First-principles data

- ordered Sn₀.₇₅Si₀.₂₅O₂ (space group I4̄2m): vdW-DF2 enthalpy of formation -1.88 eV atom⁻¹